Within r2SCAN meta-GGA, CuGa4AlTe8 (P-42m) is found to have a formation energy from the elements of -0.41 eV/atom.

Within optB88-vdW, double perovskite Cs2AgAuCl6 (I4/mmm) (uniaxial strain ∥ [001]: +1.6%) is found to have a CBM effective mass of 0.31 m₀.

PbBPO5 (P3_121) was studied in HSE06 hybrid DFT, where its calculated VBM–CBM gap equals 6.10 eV.

Within HSE06 hybrid DFT, ScGa2BN4 (R3m) is found to have a CBM effective mass of 0.27 m₀.

Within MACE-MPA-0 (machine-learned potential), Nb2Co3Al (P4/mmm) (+4.5% (110) biaxial strain, out-of-plane dimension fixed) is found to have an elastic strain energy of 66.54 meV atom⁻¹ and a half-trace of the in-plane stress tensor (compression negative) of 15.35 GPa.

ThCuSbO (P4/nmm) was studied in MACE-MPA-0 (machine-learned potential), where its lowest zone-centre optic mode frequency (negative when imaginary) equals 51.98 1/cm.

Cu4ZnGa3 (R-3m) was studied in PET-OMat-S (machine-learned potential), where its C11 equals 124.1 GPa, its C12 equals 91.77 GPa, its C13 equals 75.38 GPa, its C33 equals 141.3 GPa and its C44 equals 2.14 GPa.

Within r2SCAN+D3(BJ), ZrSe3 (P2_1/m) (+3% (001) biaxial strain, out-of-plane dimension fixed) is found to have a nearest-neighbor distance averaged over all atoms of 2.546 Å, a d_min(Zr–first shell) of 2.749 Å and a distance from Zr to its farthest first-shell neighbor of 2.953 Å.

Within r2SCAN meta-GGA, NiAgB2Br8 (P-3m1) is found to have a spin polarization near EF of -97.47 % and a maximum local spin moment of 0.939 μB.

Hf3TaSiGe (Ama2) was studied in vdW-DF3-opt2 (remark: doubtful: it includes the strain energy of another functional's geometry), where its relative energy vs. C2 ordering equals -1.007 meV atom⁻¹.

N (P-1) was studied in rev-vdW-DF2 (remark: doubtful), where its orientationally averaged effective hole mass (harmonic average) equals 5.160 m₀.

H4GeNCl3 (R3) was studied in Hartree-Fock, where its calculated VBM–CBM gap equals 9.40 eV.

Within optB86b-vdW, SnTiBr6 (Fm-3m) is found to have an orientationally averaged effective hole mass (harmonic average) of 0.313 m₀.

Within SevenNet-l3i5 (machine-learned potential), IrCoSi (P4/nmm) is found to have a K0 of 292 GPa.

Al2Ge2O7 (P4_32_12) was studied in OFR2 (remark: doubtful), where its orientationally averaged effective hole mass (harmonic average) equals 1.846 m₀.

Cs2Rb2AgAuP2 (C2) (sheared by +2.4% between the [010] and [100] axes) was studied in r2SCAN meta-GGA, where its calculated smallest valence-to-conduction band gap at the same k-point equals 1.249 eV.

Within PET-OMAD-S (machine-learned potential), scrutinyite (PbO2) (uniaxial strain ∥ [001]: +0.8%) is found to have an elastic strain energy of 0.313 meV atom⁻¹ and a uniaxial normal stress (compression negative) of 0.898 GPa.

Ta2Mo2S7Te (P3m1) was studied in vdW-DF-C09, where its DOS near EF (about ±0.4 eV) equals 0.362 states/eV per atom.

Within PET-OMat-S (machine-learned potential), CaMgCu4O6 (Pmm2) is found to have a K0 of 83 GPa.

Within GGA-PBEsol, Zr4AsSe5 (C2/m) (biaxially strained by +2.4% in the (001) plane) is found to have a DOS near EF (about ±0.2 eV) of 0.423 states/eV per atom, an elastic strain energy of 11.65 meV atom⁻¹ and a half-trace of the in-plane stress tensor (compression negative) of 3.284 GPa.

Within r2SCAN+rVV10, HfTeSe4 (P2/m) is found to have a CBM effective mass of 0.19 m₀.

Within r2SCAN meta-GGA, Rb4Te3Se (Pm) (+3% (001) biaxial strain, out-of-plane dimension fixed) (remark: doubtful) is found to have a CBM effective mass of 0.94 m₀.

Within WC, Ni2B (I4/mcm) (uniaxial strain ∥ [001]: +1%) is found to have a calculated VBM–CBM gap of 0.00 eV. When unstrained Ni2B (I4/mcm) is measured, the band gap is 0 eV (metallic, no gap).

SrCu2SnSb2 (P-3m1) was studied in MS-PBEl, where its formation energy from the elements equals -0.29 eV/atom.